Fe3Ge (space group Pm-3m), Mn substituting for Ge, 1 in 8 | r2SCAN+rVV10 (remark: doubtful: the run may have ended in a false, metastable or unconverged electronic or spin state) | density of states within about 0.4 eV of the Fermi level: 0.492 states/eV per atom | spin polarisation near the Fermi level: -14.27 % | net spin moment of the cell: 65.51 μB | largest spin moment on one atom: 3.604 μB
La₆Ge₃I₅ (space group #2), neutral missing I atom (v_I) (site 1 of 3), supercell size: 28 atoms | HISS | density of states within about 0.4 eV of the Fermi level: 0.306 states/eV per atom
Hf₂TiMoN₂ (space group #38) | HSE03 | density of states within about 0.4 eV of the Fermi level: 0.393 states/eV per atom
Ag₇Cu₂In₃ (space group #6) | vdW-DF2 | density of states within about 0.4 eV of the Fermi level: 0.292 states/eV per atom
hexagonal MgB₂, substitutional Cu impurity at the Mg site (Cu_Mg), 12.5% Cu doping | HSE12 | density of states within about 0.4 eV of the Fermi level: 0.159 states/eV per atom
CoFe (space group #187), substitutional Ni impurity at the Fe site (Ni_Fe), substituted fraction x = 1/18 | OFR2 | density of states within about 0.4 eV of the Fermi level: 1.157 states/eV per atom | spin polarisation near the Fermi level: -66.88 % | net spin moment of the cell: 75.96 μB | largest spin moment on one atom: 2.659 μB
SiSnBi (space group #8) | HSE06 (remark: doubtful) | density of states within about 0.4 eV of the Fermi level: 0.384 states/eV per atom
Ru2Cl5I (space group Amm2), Sn substituting for Ru, 1 in 8 | r²SCAN | density of states within about 0.4 eV of the Fermi level: 0.575 states/eV per atom